DFT results

Formula & System & Theory & Remark & Result \\
\hline
O-doped 2H-MoS$_{2}$ (P63/mmc) with 2.08% of S sites substituted (7.7×10²⁰ cm⁻³) & non-SOC calculation, bulk layered phase, ordered array of charge-neutral dopants, undoped lattice constants from r2SCAN+rVV10 & HSE06 on r2SCAN+rVV10 geometries & not checked against measurements & separation of the K conduction valley above the conduction band edge in the pristine host 0.001 eV; change on doping in the energy of the conduction valley at K relative to the band edge -0.080 eV \\
2H-MoTe2 (P63/mmc) with O on 1% of the Te sites (2.6×10²⁰ cm⁻³) & bulk layered crystal, periodic array of neutral dopants, at the undoped r2SCAN+rVV10 lattice, no spin-orbit coupling & r2SCAN on r2SCAN+rVV10 geometries & not checked against measurements & separation of the K conduction valley above the conduction band edge in the pristine host 0.138 eV; change on doping in the energy of the conduction valley at K relative to the band edge -0.047 eV; energy of the K valence-band valley below the valence-band maximum in the undoped host 0.071 eV; doped-minus-undoped depth of the valence valley at K below the valence band edge 0.045 eV \\
Tc-doped 2H-MoS$_{2}$ (P63/mmc) with 4.17% of Mo sites substituted (7.7×10²⁰ cm⁻³) & bulk layered, fixed cell of the undoped crystal (r2SCAN+rVV10), periodic neutral dopants, C2v site, SOC excluded & LAK on r2SCAN+rVV10 geometries & not checked against measurements; another form is close in energy, and other methods may prefer it & separation of the K conduction valley above the conduction band edge in the pristine host 0.040 eV \\
2H-MoTe2 (P63/mmc) with F on 1% of the Te sites (2.6×10²⁰ cm⁻³) & bulk layered crystal, periodic array of neutral dopants, at the undoped r2SCAN+rVV10 lattice, site symmetry m, no spin-orbit coupling & LAK on r2SCAN+rVV10 geometries & not checked against measurements; another form is close in energy, and other methods may prefer it & separation of the K conduction valley above the conduction band edge in the pristine host 0.171 eV; change on doping in the energy of the conduction valley at K relative to the band edge -0.032 eV; energy of the K valence-band valley below the valence-band maximum in the undoped host 0.025 eV; doped-minus-undoped depth of the valence valley at K below the valence band edge 0.007 eV \\
P-doped 2H-MoS$_{2}$ (P63/mmc) with 1.56% of S sites substituted (5.8×10²⁰ cm⁻³) & non-SOC calculation, bulk layered phase, ordered array of charge-neutral dopants, undoped lattice constants from r2SCAN+rVV10 & r2SCAN on r2SCAN+rVV10 geometries & not checked against measurements & separation of the K conduction valley above the conduction band edge in the pristine host 0.064 eV; change on doping in the energy of the conduction valley at K relative to the band edge 0.000 eV \\
2H-MoTe$_{2}$ (space group P63/mmc) doped with 1.6×10²¹ cm⁻³ selenium occupying 6.25% of the tellurium sites & non-SOC calculation, bulk layered phase, ordered array of charge-neutral dopants, undoped lattice constants from r2SCAN+rVV10 & r2SCAN on r2SCAN+rVV10 geometries & not checked against measurements & separation of the K conduction valley above the conduction band edge in the pristine host 0.139 eV; change on doping in the energy of the conduction valley at K relative to the band edge -0.044 eV; energy of the K valence-band valley below the valence-band maximum in the undoped host 0.071 eV; doped-minus-undoped depth of the valence valley at K below the valence band edge 0.044 eV \\